Simulation summary

low-density a-InGaZnO4 model with ρ = 5.53 g·cm⁻³, O atom (bonded to 1 In, 1 Ga and 1 Zn; 3.62 Å from the defect) at interstitial H (charge -1; as a hydroxyl; nearest metals In at 2.5 Å, Ga at 2.6 Å, In at 2.8 Å, In at 2.8 Å and Zn at 2.9 Å) by LAK on r²SCAN geometries (remark: such values missed their lab check; a learned potential made the glass; it may ionize in a larger cell; metals trap two of the electrons, and in HSE06 such forms are almost never as stable as charge +1) -> quadrupole coupling C_Q of ¹⁷O 4.09 MHz